Computed values

In3Al3PSb5 (P3m1, No. 156) by DFT (LDA) -> volume 30 Å³/atom
trizirconium tetranitride (I-43d, No. 220) by PET-OMAD-S (machine-learned potential) -> formation energy -1.5 eV/atom